{"compound": "Ca3LuSb3", "space_group": "R3c, No. 161", "method": "r²SCAN+rVV10", "net magnetic moment [μB/atom]": 0.00}
{"compound": "CsMgBi", "space_group": "P4/nmm, No. 129", "method": "DFT-PBE", "net magnetic moment [μB/atom]": 0.00}
{"compound": "Na4OI2", "space_group": "I4/mmm", "method": "DFT-PBE", "net magnetic moment [μB/atom]": 0.00}
{"compound": "NaY2F7", "space_group": "Cmc21", "method": "DFT-PBE", "net magnetic moment [μB/atom]": 0.00}